First-principles data

ωB97X-D3(BJ) run on gas-phase ligand exchange Ir(acac)(CO)2 + Si2H6 → IrH(CO)2 + CH3C(O)CHC(CH3)OSiH2SiH3, acac: acetylacetonate finished: entropy of the singlet transition state for step 2 of 2 relative to the separated reactants at 298 K and 1 bar = -166.4 J/(mol K), change in zero-point energy from the free reactants to the transition state of step 2 of 2 on the singlet surface = 3.0 kJ/mol
ωB97X-D3(BJ) run on gas-phase oxidative-addition pathway from Ru(CO)3 + CH4 to RuH(CH3)(CO)3 finished: transition-state entropy at 298 K and 1 bar (relative to the separated reactants, singlet path) = -145.6 J/(mol K), zero-point contribution to the transition-state enthalpy (relative to the separated reactants, singlet path) = -2.5 kJ/mol
ωB97X-D3(BJ) run on the gas-phase ligand exchange BCl3 + AlI3 → BCl2I + AlClI2 finished: entropy of the singlet transition state for step 1 of 2 relative to the separated reactants at 298 K and 1 bar = -165.5 J/(mol K), change in zero-point energy from the free reactants to the transition state of step 1 of 2 on the singlet surface = 0.6 kJ/mol
ωB97X-D3(BJ) run on gas-phase oxidative-addition pathway from Ru(CO)3 + H2 to RuH2(CO)3 finished: entropy of the singlet transition state for step 2 of 2 relative to the separated reactants at 298 K and 1 bar = -115.9 J/(mol K), change in zero-point energy from the free reactants to the transition state of step 2 of 2 on the singlet surface = 15.0 kJ/mol
ωB97X-D3(BJ) run on gas-phase ligand-exchange reaction Pt(CH2CHCH2)2 + AlCl3 → Pt(CH2CHCH2)Cl + Al(CH2CHCH2)Cl2 finished: entropy of the singlet transition state for step 1 of 2 relative to the separated reactants at 298 K and 1 bar = -173.6 J/(mol K), change in zero-point energy from the free reactants to the transition state of step 1 of 2 on the singlet surface = 4.1 kJ/mol
ωB97X-D3(BJ) run on gas-phase ligand-exchange reaction WF6 + TiCl4 → WClF5 + TiCl3F finished: entropy of the singlet transition state for step 1 of 2 relative to the separated reactants at 298 K and 1 bar = -150.1 J/(mol K), change in zero-point energy from the free reactants to the transition state of step 1 of 2 on the singlet surface = 2.9 kJ/mol
ωB97X-D3(BJ) run on gas-phase ligand-exchange reaction Rh(CH2CHCH2)(CO)2 + AlCl3 → RhCl(CO)2 + Al(CH2CHCH2)Cl2 finished: entropy of the singlet transition state for step 1 of 2 relative to the separated reactants at 298 K and 1 bar = -188.1 J/(mol K), change in zero-point energy from the free reactants to the transition state of step 1 of 2 on the singlet surface = 3.6 kJ/mol
ωB97X-D3(BJ) run on gas-phase ligand exchange Ni(CH2CHCH2)Cp + AlCl3 → NiCpCl + Al(CH2CHCH2)Cl2 (remark: spin-contaminated) finished: entropy of the singlet transition state for step 1 of 2 relative to the separated reactants at 298 K and 1 bar = -179.2 J/(mol K), change in zero-point energy from the free reactants to the transition state of step 1 of 2 on the singlet surface = 1.4 kJ/mol
ωB97X-D3(BJ) run on gas-phase reaction Hf(CH3O)3Cp + Si(NH2)4 → Hf(CH3O)2(NH2)Cp + Si(NH2)3(OCH3), second reactant: a molecular model of an amino group; surface modeled: silicon nitride (remark: another of the model's groups binds in the highest saddle, which may lie too low) finished: entropy of the singlet transition state for step 2 of 2 relative to the separated reactants at 298 K and 1 bar = -236.7 J/(mol K), change in zero-point energy from the free reactants to the transition state of step 2 of 2 on the singlet surface = 10.5 kJ/mol
ωB97X-D3(BJ) run on gas-phase ligand-exchange reaction Pt(CH2CHCH2)2 + SiH2Cl2 → Pt(CH2CHCH2)Cl + SiH2ClCH2CHCH2 finished: entropy of the singlet transition state for step 2 of 2 relative to the separated reactants at 298 K and 1 bar = -163.1 J/(mol K), change in zero-point energy from the free reactants to the transition state of step 2 of 2 on the singlet surface = 1.8 kJ/mol
ωB97X-D3(BJ) run on the gas-phase reaction Si(OCH3)3(CH2CH2CH3) + cyclo[OSiH2OSiH2OSiH2] → Si(OCH3)2(CH2CH2CH3)(OSiH2OSiH2OSiH2OCH3), second reactant: a molecular model of a siloxane ring of three Si; surface modeled: silica finished: entropy of the singlet transition state for step 2 of 2 relative to the separated reactants at 298 K and 1 bar = -223.3 J/(mol K), change in zero-point energy from the free reactants to the transition state of step 2 of 2 on the singlet surface = 9.9 kJ/mol
ωB97X-D3(BJ) run on gas-phase ligand-exchange reaction WF6 + BCl3 → WClF5 + BCl2F finished: entropy of the singlet transition state for step 1 of 2 relative to the separated reactants at 298 K and 1 bar = -143.7 J/(mol K), change in zero-point energy from the free reactants to the transition state of step 1 of 2 on the singlet surface = 1.8 kJ/mol
ωB97X-D3(BJ) run on gas-phase oxidative-addition pathway from MoI4 + SiH4 to MoH(SiH3)I4 finished: transition-state entropy at 298 K and 1 bar (relative to the separated reactants, singlet path) = -147.1 J/(mol K), zero-point contribution to the transition-state enthalpy (relative to the separated reactants, singlet path) = 6.1 kJ/mol
ωB97X-D3(BJ) run on gas-phase ligand-exchange reaction NbBr5 + AlH3 → NbHBr4 + AlH2Br finished: entropy of the singlet transition state for step 2 of 2 relative to the separated reactants at 298 K and 1 bar = -152.7 J/(mol K), change in zero-point energy from the free reactants to the transition state of step 2 of 2 on the singlet surface = 12.8 kJ/mol
ωB97X-D3(BJ) run on the gas-phase oxygen transfer CuCl + N2O → CuOCl + N2 finished: transition-state entropy at 298 K and 1 bar (relative to the separated reactants, triplet path, step 1 of 2) = -123.0 J/(mol K), zero-point contribution to the transition-state enthalpy (relative to the separated reactants, triplet path, step 1 of 2) = -2.6 kJ/mol
ωB97X-D3(BJ) run on gas-phase ligand-exchange reaction Ni(CH2CHCH2)2 + AlH3 → NiH(CH2CHCH2) + AlH2(CH2CHCH2) finished: entropy of the singlet transition state for step 2 of 2 relative to the separated reactants at 298 K and 1 bar = -158.9 J/(mol K), change in zero-point energy from the free reactants to the transition state of step 2 of 2 on the singlet surface = 14.0 kJ/mol
ωB97X-D3(BJ) run on the gas-phase ligand exchange Rh(C2H4)2(acac) + Al(CH3)3 → Rh(C2H4)2(CH3) + Al(acac)(CH3)2, acac: acetylacetonate finished: entropy of the singlet transition state for step 2 of 2 relative to the separated reactants at 298 K and 1 bar = -204.4 J/(mol K), change in zero-point energy from the free reactants to the transition state of step 2 of 2 on the singlet surface = 8.9 kJ/mol
ωB97X-D3(BJ) run on gas-phase ligand-exchange reaction HfCl4 + Al(C2H5)3 → Hf(C2H5)Cl3 + Al(C2H5)2Cl finished: entropy of the singlet transition state for step 2 of 2 relative to the separated reactants at 298 K and 1 bar = -184.1 J/(mol K), change in zero-point energy from the free reactants to the transition state of step 2 of 2 on the singlet surface = 5.1 kJ/mol
ωB97X-D3(BJ) (ωB97X-V for some structures) run on gas-phase ligand-exchange reaction MoF6 + TiCl4 → MoClF5 + TiCl3F finished: entropy of the singlet transition state for step 1 of 2 relative to the separated reactants at 298 K and 1 bar = -161.4 J/(mol K), change in zero-point energy from the free reactants to the transition state of step 1 of 2 on the singlet surface = 4.4 kJ/mol
ωB97X-D3(BJ) run on gas-phase silylation Ir(MeCp)(cod) + SiH4 → Ir(SiH3)(cod) + MeCpH, MeCpH: 1-methylcyclopentadiene, cod: 1,5-cyclooctadiene finished: entropy of the singlet transition state for step 2 of 2 relative to the separated reactants at 298 K and 1 bar = -156.2 J/(mol K), change in zero-point energy from the free reactants to the transition state of step 2 of 2 on the singlet surface = 3.2 kJ/mol
ωB97X-D3(BJ) run on the gas-phase ligand exchange WF6 + AlH(CH3)2 → WHF5 + Al(CH3)2F finished: entropy of the singlet transition state for step 1 of 2 relative to the separated reactants at 298 K and 1 bar = -152.3 J/(mol K), change in zero-point energy from the free reactants to the transition state of step 1 of 2 on the singlet surface = 5.6 kJ/mol
ωB97X-D3(BJ) run on gas-phase reaction between VOCl3 and BH3 yielding the addition product VH(BH2O)Cl3 finished: entropy of the singlet transition state for step 2 of 2 relative to the separated reactants at 298 K and 1 bar = -140.9 J/(mol K), change in zero-point energy from the free reactants to the transition state of step 2 of 2 on the singlet surface = 8.0 kJ/mol
ωB97X-D3(BJ) run on gas-phase ligand-exchange reaction HfF4 + SiH2Cl2 → HfHF3 + SiHCl2F finished: entropy of the singlet transition state for step 1 of 2 relative to the separated reactants at 298 K and 1 bar = -168.1 J/(mol K), change in zero-point energy from the free reactants to the transition state of step 1 of 2 on the singlet surface = 4.8 kJ/mol
ωB97X-D3(BJ) run on gas-phase reaction SiCl3(CH2CH2CH3) + Si(NH2)(OSiH3)3 → SiCl2(NH2)(CH2CH2CH3) + SiCl(OSiH3)3, second reactant: a molecular model of an amino group on oxide; surface modeled: silicon oxynitride finished: entropy of the singlet transition state for step 2 of 2 relative to the separated reactants at 298 K and 1 bar = -246.2 J/(mol K), change in zero-point energy from the free reactants to the transition state of step 2 of 2 on the singlet surface = 13.0 kJ/mol